DFT results

formula  symmetry  system  method  work function φ [eV]
Hf5TaC6  C2/m  (131) surface  r2SCAN meta-GGA  3.71
AlSc3O  Pm-3m  (110)-oriented surface  r2SCAN+rVV10  2.92
GaNi6La12  Im-3  (321)-oriented surface, no spin  r2SCAN meta-GGA  2.82
Sc4Te2Se  R-3m  (10-17) surface  r2SCAN meta-GGA  3.39
yttrium ruthenate pyrochlore  -  (110)-oriented surface  r2SCAN meta-GGA  4.29
Bi2CrTi4  I4/mcm  (110)-oriented surface, no spin  r2SCAN meta-GGA  4.91
PbCa2Ge2  P4/mbm  (211)-oriented surface  r2SCAN meta-GGA  3.67
Ru2SiB2  Cmmm  (061) surface  r2SCAN meta-GGA  4.90
PbCl2-type zirconium diantimonide  -  (101)-oriented surface  r2SCAN meta-GGA  4.13
Al3PtZr2  R-3m  (02-21)-oriented surface  r2SCAN meta-GGA  3.98
PdZr2  I4/mcm  (312)-oriented surface  r2SCAN+rVV10  3.88
Ni5Th  P6/mmm  (20-21)-oriented surface  r2SCAN meta-GGA  3.87